Simulation summary

compound; system; theory; remark; result
CH₃CH₂I* on Pt(111); -; RPBE//rev-vdW-DF2; the same calculation in rev-vdW-DF2 missed its lab check; "adsorption energy (negative if bound) -0.16 eV; formation energy (against CH4(g), HI(g) and H2(g)) 1.31 eV"
SiH2I2 adsorbed on fluorinated α-Al2O3(0001), with 15.3 bridging F per nm²; coverage 0.73 per nm², intact; RPBE-D3//r2SCAN+rVV10; not checked against measurements; adsorption energy (negative if bound) -0.38 eV
SiH₂Cl₂ on the Si-terminated (10-12) surface of NbSi₂ precovered with 5.2 I/nm²; surface cell area 1.53 nm²; RPBE//rev-vdW-DF2; "the same calculation in rev-vdW-DF2 missed its lab check on clean surfaces; the surface itself rearranges"; adsorption energy (negative if bound) 0.30 eV
Si(OEt)4 adsorbed on bare rutile TiO2(110); undissociated, 0.87 molecules/nm²; RPBE-D3//r2SCAN+rVV10; "not checked against measurements; depends on the slab's thickness; at best metastable, as a reacted form is lower in r2SCAN+rVV10"; adsorption energy (negative if bound) -1.92 eV
BuOH adsorbed on bare α-MoO3(010); undissociated, 0.77 molecules/nm²; rev-vdW-DF2//r2SCAN+rVV10; -; adsorption energy (negative if bound) -0.39 eV
MoCl₅* on Mo(110); -; rev-vdW-DF2; "this method missed its lab check; some starts fell apart, so it may be short-lived"; "adsorption energy (negative if bound) -6.33 eV; formation energy (against Mo(s), HCl(g) and H2(g)) -7.00 eV"
IrF₄* on Ir(211); -; RPBE//rev-vdW-DF2; "the same calculation in rev-vdW-DF2 missed its lab check; some starts fell apart, so it may be short-lived"; "adsorption energy (negative if bound) -2.24 eV; formation energy (against Ir(s), HF(g) and H2(g)) 2.12 eV"
XeF2 adsorbed on fluorinated wurtzite ZnO(10-10), with 11.9 F per nm²; coverage 0.75 per nm², intact; rev-vdW-DF2//r2SCAN+rVV10; "not checked against measurements; the surface is metastable, as it has a lower form; at best metastable, as a reacted form is lower in r2SCAN+rVV10"; adsorption energy (negative if bound) -0.52 eV
H₂O adsorbed on monolayer MoSe₂ (freestanding); undissociated, 0.66 molecules/nm²; rev-vdW-DF2//r2SCAN+rVV10; not checked against measurements; adsorption energy (negative if bound) -0.13 eV
Al(CH3)3 adsorbed on Al-terminated RuAl(100); -; RPBE//rev-vdW-DF2; the same calculation in rev-vdW-DF2 missed its lab check; "adsorption energy (negative if bound) -0.55 eV; formation energy (against Al(s), CH4(g) and H2(g)) 1.56 eV"
SiH₄ on low-cristobalite SiO₂(101) with OSiMe3 and OH densities of 2.4 and 2.4 per nm², respectively; undissociated, 0.61 molecules/nm²; r2SCAN+rVV10; "not checked against measurements; one of several forms of this termination"; adsorption energy (negative if bound) -0.28 eV
Al(N(CH₃)₂)3 adsorbed on a (110)-oriented, aluminum-terminated Al₃Ti substrate; -; RPBE//rev-vdW-DF2; the same calculation in rev-vdW-DF2 missed its lab check; "adsorption energy (negative if bound) -0.92 eV; formation energy (against Al(s), CH4(g), NH3(g) and H2(g)) 5.53 eV"
adsorbed SiCl₄ on clean AlN(10-10); undissociated, 1.08 molecules/nm²; RPA+rSE@PBEsol//r2SCAN+rVV10; "not checked against measurements; at best metastable, as a reacted form is lower in r2SCAN+rVV10"; adsorption energy (negative if bound) -0.68 eV
Ta(NMe2)5 adsorbed on bare CoSi2(111), ending in a Si-Co-Si trilayer; undissociated, 0.91 molecules/nm²; rev-vdW-DF2; "not checked against measurements; at best metastable, as a reacted form is lower in r2SCAN+rVV10"; adsorption energy (negative if bound) -0.87 eV
InMe3 adsorbed on bare monoclinic HfO2(001); coverage 0.95 per nm², intact; ωB97M-V//r2SCAN+rVV10; "not checked against measurements; the surface is metastable, as it has a lower form"; adsorption energy (negative if bound) -1.69 eV
tBuOH adsorbed on bare TiN(100); undissociated, 0.86 molecules/nm²; rev-vdW-DF2; the same calculation in r2SCAN+rVV10 missed its lab check; adsorption energy (negative if bound) -0.82 eV
Al(CH₃)₂Cl(ads) on RhAl(110) with Al/Rh termination; -; RPBE//rev-vdW-DF2; the same calculation in rev-vdW-DF2 missed its lab check; "adsorption energy (negative if bound) -0.56 eV; formation energy (against Al(s), CH4(g), HCl(g) and H2(g)) -0.31 eV"
HF* on Rh(211); -; optB88-vdW//rev-vdW-DF2; the same calculation in rev-vdW-DF2 missed its lab check; adsorption energy (negative if bound) -0.35 eV
SiH4 adsorbed on bare Si(100), with buckled dimers (p(2×2)); coverage 0.85 per nm², intact; RPA@PBEsol//r2SCAN+rVV10; "not checked against measurements; at best metastable, as a reacted form is lower in r2SCAN+rVV10"; adsorption energy (negative if bound) -0.22 eV
O2 adsorbed on bare Ge(100), with buckled dimers (p(2×2)); coverage 0.78 per nm², intact; rev-vdW-DF2//r2SCAN+rVV10; "the same calculation in r2SCAN+rVV10 missed its lab check; at best metastable, as a reacted form is lower in r2SCAN+rVV10"; adsorption energy (negative if bound) -1.62 eV
CH₃CH₂CH₃* on ScSi(010) (Sc/Si termination, cell with c < a < b); -; rev-vdW-DF2; "this method missed its lab check; the program warned about an electronic state"; "adsorption energy (negative if bound) -0.51 eV; formation energy (against CH4(g) and H2(g)) 0.82 eV"
EtOH adsorbed on a free monolayer of WSe2; undissociated, 0.66 molecules/nm²; RPBE-D3//r2SCAN+rVV10; not checked against measurements; adsorption energy (negative if bound) -0.31 eV
GaMe3 adsorbed on Si0.5Ge0.5(100)-(2×1), with one H on each dimer atom; undissociated, 0.82 molecules/nm²; rev-vdW-DF2//r2SCAN+rVV10; "not checked against measurements; one random arrangement of the alloy; at best metastable, as a reacted form is lower in r2SCAN+rVV10"; adsorption energy (negative if bound) -0.45 eV
SO₂ on Ru(0001)-(1×1)-H with H in fcc hollow sites; undissociated, 0.99 molecules/nm²; vdW-DF2; "not checked against measurements; a bond of the surface opens"; adsorption energy (negative if bound) 0.14 eV